| formula | symmetry | method | result |
|---|---|---|---|
| BaYbZn2Sn2 | P-3m1 | r²SCAN | plasma frequency 2.88 eV; Fermi velocity v_F (rms) 5.34 ×10⁵ m/s; resistivity–mean free path product (ρλ) 33.6 ×10⁻¹⁶ Ω m²; minimum plasma frequency 1.78 eV; largest intraband plasma frequency 3.30 eV; resistivity–mean free path product along the best axis 26.3 ×10⁻¹⁶ Ω m² |
| La3Rh2Cu2Ge2Si2 | Immm | r²SCAN | plasma frequency 3.19 eV; Fermi velocity v_F (rms) 3.84 ×10⁵ m/s; resistivity–mean free path product (ρλ) 19.5 ×10⁻¹⁶ Ω m²; minimum plasma frequency 3.11 eV; largest intraband plasma frequency 3.24 eV; resistivity–mean free path product along the best axis 17.9 ×10⁻¹⁶ Ω m² |
| CaCo2Ga2B | P4/mmm | r²SCAN | plasma frequency 3.17 eV; Fermi velocity v_F (rms) 4.31 ×10⁵ m/s; resistivity–mean free path product (ρλ) 21.7 ×10⁻¹⁶ Ω m²; minimum plasma frequency 1.49 eV; largest intraband plasma frequency 3.73 eV; resistivity–mean free path product along the best axis 15.8 ×10⁻¹⁶ Ω m² |
| La2AgZn3Al4 | P-4m2 | r²SCAN | plasma frequency 4.51 eV; Fermi velocity v_F (rms) 6.83 ×10⁵ m/s; resistivity–mean free path product (ρλ) 16.9 ×10⁻¹⁶ Ω m²; minimum plasma frequency 4.01 eV; largest intraband plasma frequency 4.73 eV; resistivity–mean free path product along the best axis 15.5 ×10⁻¹⁶ Ω m² |
| CaPd2Si2 | P4/nmm | r²SCAN | plasma frequency 5.42 eV; Fermi velocity v_F (rms) 7.01 ×10⁵ m/s; resistivity–mean free path product (ρλ) 12.0 ×10⁻¹⁶ Ω m²; minimum plasma frequency 3.93 eV; largest intraband plasma frequency 6.03 eV; resistivity–mean free path product along the best axis 9.34 ×10⁻¹⁶ Ω m² |
| YMn2Ga5 | I4/mmm | r²SCAN | plasma frequency 3.54 eV; Fermi velocity v_F (rms) 5.29 ×10⁵ m/s; resistivity–mean free path product (ρλ) 22.1 ×10⁻¹⁶ Ω m²; minimum plasma frequency 2.55 eV; largest intraband plasma frequency 3.95 eV; resistivity–mean free path product along the best axis 18.3 ×10⁻¹⁶ Ω m² |
| Ti2CrB2 | P4/mbm | r²SCAN | plasma frequency 2.74 eV; Fermi velocity v_F (rms) 2.74 ×10⁵ m/s; resistivity–mean free path product (ρλ) 19.6 ×10⁻¹⁶ Ω m²; minimum plasma frequency 2.50 eV; largest intraband plasma frequency 2.85 eV; resistivity–mean free path product along the best axis 17.4 ×10⁻¹⁶ Ω m² |
| Ba2Pd4InGa3 | P-4m2 | r²SCAN | plasma frequency 4.60 eV; Fermi velocity v_F (rms) 5.82 ×10⁵ m/s; resistivity–mean free path product (ρλ) 14.3 ×10⁻¹⁶ Ω m²; minimum plasma frequency 3.36 eV; largest intraband plasma frequency 5.11 eV; resistivity–mean free path product along the best axis 11.2 ×10⁻¹⁶ Ω m² |
| RhPd4Pt3 | Pmm2 | r²SCAN | plasma frequency 5.84 eV; Fermi velocity v_F (rms) 3.84 ×10⁵ m/s; resistivity–mean free path product (ρλ) 7.01 ×10⁻¹⁶ Ω m²; minimum plasma frequency 4.95 eV; largest intraband plasma frequency 6.71 eV; resistivity–mean free path product along the best axis 5.17 ×10⁻¹⁶ Ω m² |
| NpCo2 | R3m | r²SCAN | plasma frequency 1.11 eV; Fermi velocity v_F (rms) 0.77 ×10⁵ m/s; resistivity–mean free path product (ρλ) 37.4 ×10⁻¹⁶ Ω m²; minimum plasma frequency 1.10 eV; largest intraband plasma frequency 1.11 eV; resistivity–mean free path product along the best axis 34.3 ×10⁻¹⁶ Ω m² |
| Sc3NiAl2C | Fd-3m | r²SCAN | plasma frequency 1.60 eV; Fermi velocity v_F (rms) 2.11 ×10⁵ m/s; resistivity–mean free path product (ρλ) 42.9 ×10⁻¹⁶ Ω m²; degree of transport spin polarisation 3 % |
| PtAuInTe3 | Cmcm | r2SCAN+rVV10 | plasma frequency 3.95 eV; Fermi velocity v_F (rms) 6.90 ×10⁵ m/s; resistivity–mean free path product (ρλ) 23.8 ×10⁻¹⁶ Ω m²; minimum plasma frequency 3.52 eV; largest intraband plasma frequency 4.47 eV; resistivity–mean free path product along the best axis 22.4 ×10⁻¹⁶ Ω m² |